With GAM, we obtain for MgCdSn2F12 (space group I4/mmm) (remark: doubtful: the cell and its end members may not have kept one structure) a mixing enthalpy with respect to P4/mmm MgSnF6 and P4/mmm CdSnF6 of -12.56 meV per atom.